Computed values

r²SCAN run on Ga5RhZr3 in P-62m finished: DOS at the Fermi level = 0.33 per eV per atom
HSE06 run on PtFr4S in P4/mmm finished: computed smallest direct band-gap energy Eg,dir = 1.83 eV, computed SOC-corrected band gap = 1.45 eV, computed Eg^dir (with SOC) = 1.45 eV
r²SCAN run on Sc2RhCuIn4 in Amm2 finished: elastic shear modulus = 38.5 GPa, modulus of elasticity = 102 GPa, Poisson's ratio = 0.32, crystallographic density Dx = 7.47 g/cm³, bulk modulus −V(∂P/∂V) = 96.8 GPa, universal anisotropy index A^U = 1.9
r²SCAN run on Ba3RuC3N3 in P63/m finished: formation energy = -0.70 eV atom⁻¹
r²SCAN run on YMg3Ag2 in C2/m finished: n(Y 4d) per atom summed over filled states = 2.4, occupied Y 4d band center relative to the Fermi level = -1.71 eV, n(Ag 4d) per atom summed over filled states = 9.8, occupied Ag 4d band center relative to the Fermi level = -5.38 eV
r²SCAN run on CoZrGe in P-62m finished: Co–Ge nearest-neighbor distance = 2.48 angstrom, Zr–Ge nearest-neighbor distance = 2.72 angstrom
r²SCAN run on InAgHf in Cmcm finished: formation energy = -0.12 eV atom⁻¹
r2SCAN+U run on Sr4CrTa3O12 in Im-3m finished: ⟨V_Bader⟩(Sr) = 16.2 Å3, ⟨V_Bader⟩(Cr) = 7.7 Å3, ⟨V_Bader⟩(Ta) = 9.3 Å3, ⟨V_Bader⟩(O) = 12.9 Å3
HSE06 run on CuS2Cl in P21/c finished: computed bandgap energy = 1.86 eV
r²SCAN run on SnAuEr in P63mc finished: incompressibility = 88 GPa
r²SCAN run on Mg3K2CsH9 in R-3m finished: ⟨V_Bader⟩(Cs) = 33.2 Å3, ⟨V_Bader⟩(K) = 22.2 Å3, ⟨V_Bader⟩(Mg) = 5.9 Å3, ⟨V_Bader⟩(H) = 14.5 Å3
r²SCAN run on Y5Au4Zn in P4/mmm finished: DOS at the Fermi level = 0.54 per eV per atom
r²SCAN run on Sc2MgZr2 in P-3m1 finished: reflectivity (450 nm) = 62 %, reflectivity (550 nm) = 59 %, reflectivity (633 nm) = 57 %, reflectivity (650 nm) = 58 %
r2SCAN+rVV10 run on TaRbCs2Po4 in I-42m finished: electron density-of-states effective mass = 0.91 m_0, effective conduction band density of states (300 K) = 2.2e+19 cm⁻³, energy separation between the two lowest conduction bands = 0.04 eV, effective mass (holes) = 0.93 m_0, density of states effective mass of holes = 1.5 m_0, Nv at 300 K = 4.5e+19 cm⁻³
r²SCAN run on Li2MgPd2In2 in R-3m finished: Re(ε) at 633 nm = -13, ε2 at 633 nm = 7.9
r²SCAN run on Ir9Ru2Ni in P4/mmm finished: V/N = 13.8 Å³ per atom